Calculated properties

formula & system & method & Bader charge of O (one atom 2.2 Å from the defect's centre) [e] & Bader charge of O (one atom 2.3 Å from the defect's centre) [e] & Bader charge of O (mean over 2 atoms 2.4 Å from the defect's centre) [e] & Bader charge of Ga (one atom 2.6 Å from the defect's centre) [e] & Bader charge of Ga (one atom 3.0 Å from the defect's centre) [e] & Bader charge of O (one atom 3.1 Å from the defect's centre) [e] \\
\hline
monoclinic Ga$_{2}$O$_{3}$ & O-site Cl complexed with Ga-site Mg, charge 0, Ga position with CN 6 and d(Ga–O) = 1.94–2.07 Å, plus O position with CN 3 and d(O–Ga) = 1.84–1.94 Å & DFT (r2SCAN) & -1.35 & -1.34 & -1.35 & 1.96 & 1.86 & -1.28 \\